First-principles data

DFT (r2SCAN) run on HfTaRe2 in Fm-3m, cubic finished: V/N = 16.7 A^3/atom
r2SCAN+rVV10 run on Y3AsTe2 in C2/m, monoclinic finished: V/N = 27.5 A^3/atom
r2SCAN+U+rVV10 run on Ca2NiO3Br in P4/nmm, tetragonal finished: V/N = 14.8 A^3/atom
DFT (r2SCAN) run on As2TeSe2 in P21/c, monoclinic finished: V/N = 29.6 A^3/atom
DFT (r2SCAN) run on YMnB in P4/nmm finished: V/N = 16.8 A^3/atom
DFT (r2SCAN) run on CaCu9Si2 in I41/amd, tetragonal finished: V/N = 13.3 A^3/atom